Calculated properties

compound  symmetry  system  theory  remark  result
ZnPd2Cu  Fm-3m  ε_biax = -0.8% in the (110) plane  HSE03  -  D(E) averaged from about 0.2 eV below to about 0.2 eV above EF 0.127 states/eV per atom; E_strain 1.472 meV per atom; average in-plane stress (σxx + σyy)/2 (tensile > 0) -2.215 GPa
BeCu2SnSeS3  P1  -  MS2  -  computed lowest direct bandgap 0.765 eV
MgPbSn2Te4  P2/m  -  DFT-PBEsol  without LO-TO splitting  maximum zone-center phonon frequency (no LO-TO splitting) 166 cm^-1
Tl3TeBr  C2/m  ε_biax = +1.5% in the (100) plane  hybrid DFT (HSE06)  -  lattice parameter a 12.33 angstrom; lattice parameter b 4.680 angstrom; lattice constant c 13.74 angstrom; mass per unit volume 7.058 g/cm^3; mean NN distance 3.226 angstrom; shortest bond length from Tl to its first coordination sphere 3.196 angstrom